| formula | symmetry | case | method | distance from F to its nearest atom (in the bulk, charge +2) [Å] | Löwdin charge of F (in the bulk, charge +2) [e] |
|---|---|---|---|---|---|
| hexagonal GaN | P6₃mc | substitutional F on the N site at a pure-screw threading dislocation (b = c), Burgers vector [0001], line along [0001], lowest core structure found, one defect per 10.4 Å of line | r2SCAN meta-GGA | 2.21 | -0.41 |